Calculated properties

TiN(111) with a complete NH monolayer at the would-be N positions, B atom (bonded to 3 Cl, and to N of the surface) of intact adsorbed BCl3, surface coverage 1.08 nm⁻² by r2SCAN ΔSCF on r2SCAN+rVV10 geometries (remark: its lab check passed, but had no case like this; an idealized termination) => B 1s BE (vs. E_F, one-point calibration to experiment) 192.49 eV
(3OH + H2O)/AlN(0001) with one adsorbate on each top-layer Al, B atom (bonded to 3 Cl, and to O of the surface) of intact adsorbed BCl3, surface coverage 1.00 nm⁻² by HSE06 ΔSCF on r2SCAN+rVV10 geometries (remark: its lab check passed, but had no case like this; the slab has an unscreened polarization field; the surface is metastable, as it has a lower form; the slab's own field lowers the top's lines by roughly 0.55 eV against the substrate's; a bond of the surface opens) => B 1s core-level binding energy (CLBE, from the surface's pre-adsorption vacuum level, aligned to one measured peak) 197.46 eV